First-principles data

1. o-hafnium(IV) oxide [Pca2_1, #29], Si(Hf)-Ta(Hf) complex, charge -2, spin 1/2, about C1 symmetry, nucleus: Hf with 7 O at 2.03 to 2.25 Å, 3.48 Å from the atom with the most spin: r2SCAN on HSE06 geometries (remark: the electron may be partly the host's own) Voronoi spin population of the atom 0.003 electrons